lithium aluminum selenide [Pna2$_{1}$]; r²SCAN; density 3.42 g/cm³; energy above competing phases -101 meV/atom; cohesive energy 3.83 eV/atom
BaCdOTe [P4/nmm]; r²SCAN; density 5.78 g/cm³; energy above competing phases 246 meV/atom; cohesive energy 3.56 eV/atom; states at Fermi level 0.29 per eV per atom
Cu$_{3}$SI$_{2}$ [Imm2]; r²SCAN; density 5.59 g/cm³; energy above competing phases 18 meV/atom; cohesive energy 3.09 eV/atom; states at Fermi level 0.62 per eV per atom
La$_{2}$MgMnO$_{6}$ [P2$_{1}$/c]; r2SCAN+U; density 6.43 g/cm³; energy above competing phases -77 meV/atom